First-principles data

| Formula | System | Method | Remark | NQCC C_Q for ¹⁷O [MHz] | Asymmetry parameter η of the electric field gradient tensor |
|---|---|---|---|---|---|
| a-InGaZnO4 | O atom (bonded to 2 In, 1 Ga and 1 Zn at 1.91 to 2.44 Å), non-defective cell, melt-quench realization 7 | r²SCAN | such values missed their lab check; a learned potential made the glass | -3.54 | 0.47 |